When N on Al's site in wurtzite AlN [P63mc] (charge -1, spin 1/2, about Cs symmetry, nucleus: Al with 4 N at 1.86 to 1.90 Å, 5.4 Å from the atom with the most spin, mean of 2 alike) is calculated with DD-PBE0 on HSE06 geometries, the e²qQ/h of ²⁷Al is 2.15 MHz and the Voronoi spin population of the atom is 0.001 electrons.
We ran HSE06 on C on Al's site next to N on O's site in α-Al2O3 [R-3c] (charge +1, spin 1/2, about C1 symmetry, nucleus: Al with 5 O at 1.76 to 2.06 Å and 1 N at 2.13 Å, 2.13 Å from the atom with the most spin) (remark: this charge is never the stable one) and found that its e²qQ/h of ²⁷Al is -6.44 MHz, its quadrupole asymmetry parameter is 0.71, its Voronoi spin population of the atom is -0.004 electrons, its s-orbital spin population in the atom's PAW sphere is -0.001 electrons, its l = 1 component of the spin population in the atom's PAW sphere is -0.002 electrons and its d-orbital spin population in the atom's PAW sphere is -0.001 electrons.
We ran r²SCAN on HSE06 geometries on a substitutional Al impurity at the Ga site adjacent to a missing Zn atom (Al_Ga–v_Zn) in monoclinic indium gallium zinc oxide (InGaZnO₄) [P2/m, No. 10] (Ga and Zn ordered in rows, charge -1, spin 1/2, about C1 symmetry, nucleus: Al with 5 O at 1.81 to 1.99 Å, part of the defect, 3.98 Å from the atom with the most spin) (remark: this charge is never the stable one) and found that its e²qQ/h of ²⁷Al is 2.01 MHz and its Voronoi spin population of the atom is 0.000 electrons.